According to HSE06 at r2SCAN's lattice, a nearest-neighbor N_O–Ga_Al pair in α-alumina (charge -1, C1 symmetry) has a mean separation of the defect's nitrogen atom from 2 neighbouring aluminum atoms of 1.850 angstrom.